First-principles data

vdW-DF3-opt2 predicts that the neutral gallium vacancy (VGa) (next to 5 Ga) in SrCuGa₆ (space group P4/mmm, #123) (32-atom simulation cell, with respect to the elemental phases) (remark: doubtful: it includes the strain energy of another functional's geometry) has a formation enthalpy of 0.82 eV.
B3PW91 predicts that phosphorus-site bismuth (BiP) in magnesium germanium phosphide (space group I4̄2d, #122) (dopant: Bi, 3.12%) has a calculated width of the largest electronic gap close to EF of 2.344 eV and a calculated occupied-unoccupied gap of 2.344 eV. In experiments on undoped MgGeP2 (sphalerite, F-43m), the band gap is 2.0 eV.